Computed values

LAK on r2SCAN geometries predicts that 3C-SiC:In (F-43m, [In] = 3.0×10²¹ cm⁻³, 6.25% of C sites) (periodically doped with neutral impurities, r2SCAN cell parameters from before doping, excluding SOC) (remark: not checked against measurements; the valence band edge is ill-defined) has a calculated ε̄_p(maj) − EV of the in-gap In p level, majority spin of 1.31 eV, a calculated bottom of the In p in-gap level in the majority-spin channel, referenced to the valence band maximum of 0.86 eV, a calculated upper edge of the majority-spin indium p level in the band gap above the valence-band maximum of 1.74 eV, an in-gap In p-level filling (majority spin) of 100 % and a localisation on In of the majority-spin In p defect level in the gap of 32 %.